Simulation summary

We ran r2SCAN on MgF2 [P42/mnm] (rutile-type structure, in shear on (110) along [001], other stresses relaxed) and found that its shear modulus (at small strain) is 58 GPa. We ran r2SCAN on orthorhombic hafnium(IV) oxide [Pca2$_{1}$, no. 29] (polar orthorhombic structure, axes b < c < a, in shear on (001) along [100], other stresses relaxed) and found that its shear modulus (at small strain) is 98 GPa. We ran r2SCAN on cubic BeCu [Pm-3m, no. 221] (in shear on (110) along [1-11], other stresses relaxed) and found that its shear modulus (at small strain) is 53 GPa. When tetragonal niobium trialuminide [I4/mmm, no. 139] (D022 structure, in shear on (010) along [100], other stresses relaxed) is calculated with r2SCAN, the shear modulus (at small strain) is 149 GPa. When cubic barium difluoride [Fm-3m, no. 225] (fluorite-type structure, in shear on (001) along [110], other stresses relaxed) is calculated with r2SCAN, the shear modulus (at small strain) is 26.4 GPa.